- In2CaBa2Sb4 (C2/m, monoclinic): rMS-RPBEl (remark: doubtful: it includes the strain energy of another functional's geometry) formation energy -0.74 eV atom⁻¹
- NiC (Cmcm): PBEsol+DMFT largest screened d-shell local moment in the paramagnetic phase 0.087 μ_B, largest instantaneous d-shell magnetic moment 1.037 μ_B, ratio of the quasiparticle effective mass to the band mass 1.396
- MgAuY2 (Fm-3m, cubic): r2SCAN meta-GGA DOS near EF (about ±0.4 eV) 0.723 states/eV per atom
- Cd2Nb4TiZr (Pmmm, orthorhombic), m/n superlattice, m = 2, n = 2: DFT (PBEsol) DOS near EF (about ±0.4 eV) 1.165 states/eV per atom